PBEsol gives Zr2Te (Cmcm) an energy of formation of -0.58 eV/atom.
HSE06 predicts that BeZnSnGeP4 (Ama2) has an energy of formation of -0.23 eV/atom.
PBEsol predicts that Cr2FePt9 (P4/mmm) has an energy of formation of -0.21 eV/atom.
LAK predicts that Cs2TiClBr5 (I4mm) (remark: doubtful: it includes the strain energy of another functional's geometry) has an energy of formation of -1.97 eV/atom.
LDA gives C28H10F8S4 (P21/c) (remark: doubtful: it includes the strain energy of another functional's geometry) an energy of formation of -0.26 eV/atom.
r2SCAN-L gives Sc4PAsSb2 (P2/m) (remark: doubtful: it includes the strain energy of another functional's geometry) an energy of formation of -1.29 eV/atom.
PET-OMAD-S (machine-learned potential) gives InGaAl4N2P4 (Cm) an energy of formation of -0.55 eV/atom.
r2SCAN predicts that intermetallic Fe2Ni9Sn (P4/mmm) has an energy of formation of -0.11 eV/atom.
PBEsol gives the lanthanum copper aluminum germanide LaCuAl4Ge2 (R-3m) an energy of formation of -0.39 eV/atom.
PBEsol predicts that the yttrium lutetium aluminum nitride Y3Lu3Al2N (Fmm2) has an energy of formation of -0.60 eV/atom.
revTPSS predicts that AlScGe2O7 (C2) (remark: doubtful: it includes the strain energy of another functional's geometry) has an energy of formation of -2.42 eV/atom.
PET-OMat-S (machine-learned potential) predicts that the vanadium titanium tantalum germanide VTiTaGe3 (Imm2) has an energy of formation of -0.10 eV/atom.
MACE-MPA-0 (machine-learned potential) predicts that C3H7PO2 (P-1) (remark: doubtful: it includes the strain energy of another functional's geometry) has an energy of formation of -0.46 eV/atom.
r2SCAN+rVV10 gives intermetallic PtNi6Cu (P4/mmm) an energy of formation of -0.02 eV/atom.
PBEsol predicts that FeP2S4 (C2/m) has an energy of formation of -0.13 eV/atom.
HSE06 predicts that SrGe4Se4S (Immm) has an energy of formation of -0.52 eV/atom.
LDA gives Ti2SSe3 (P21/m) (remark: doubtful: it includes the strain energy of another functional's geometry) an energy of formation of -1.05 eV/atom.
LDA predicts that intermetallic Ta2W6NbCo (Amm2) (remark: doubtful: it includes the strain energy of another functional's geometry) has an energy of formation of 0.04 eV/atom.
PBEsol gives intermetallic ScRh4Al3 (Pmmm) an energy of formation of -1.06 eV/atom.
AM05 predicts that intermetallic Mn2FeAl5 (Amm2) (remark: doubtful: it includes the strain energy of another functional's geometry) has an energy of formation of -0.21 eV/atom.
PET-MAD-S 1.6 (machine-learned potential) predicts that HfZrN2 (P-6m2) (started as P-6m2) has an energy of formation of -1.95 eV/atom.
HSE06+D3(BJ) predicts that C5H4N2Se2 (P21/m) has an energy of formation of 0.13 eV/atom.
rVV10 predicts that HfTiS2Se2 (Cm) has an energy of formation of -1.36 eV/atom.
r2SCAN+D3(BJ) predicts that Zn2SSe (Cm) (remark: doubtful: it includes the strain energy of another functional's geometry) has an energy of formation of -0.93 eV/atom.
r2SCAN gives intermetallic MnCoPd2Cu8 (I4mm) an energy of formation of -0.04 eV/atom.
r2SCAN predicts that Cs3RbK2BiAs (P3m1) has an energy of formation of -0.46 eV/atom.
PET-OMat-S (machine-learned potential) predicts that the uranium antimonide USb2 (P4/nmm) has an energy of formation of -0.26 eV/atom. Measurements on it find a formation enthalpy of -176 kJ/mol (298 K).
PET-MAD-S 1.6 (machine-learned potential) gives Ba4SbTe2I (I4/mmm) an energy of formation of -1.96 eV/atom.
RPA@r2SCAN gives the sodium ruthenium iron phosphide NaRuFeP2 (I-4m2) an energy of formation of -0.46 eV/atom.
HSE06 predicts that K2AgF3 (P-3m1) has an energy of formation of -2.22 eV/atom.
MS1 predicts that Sn2GeSi5 (Ima2) (remark: doubtful: it includes the strain energy of another functional's geometry) has an energy of formation of 0.17 eV/atom.
PET-OMat-S (machine-learned potential) predicts that Sn8GePb7 (P-4) has an energy of formation of 0.15 eV/atom.